In grain boundary diffusion along the Σ9 (221)[1-10] symmetric tilt boundary in fcc Cu; RPBE (remark: the same calculation in r2SCAN missed its lab check); Q = E_f + Em along [1-10] (E_f = 0 if no defect must form) 0.76 eV